Computed values

VIrMn in P63/mmc; r2SCAN; enthalpy of formation: -0.14 eV/atom
orthorhombic magnesium mercury cadmium sulfide (MgHg2Cd2S5) in #44; LAK (remark: doubtful: it includes the strain energy of another functional's geometry); enthalpy of formation: -0.73 eV/atom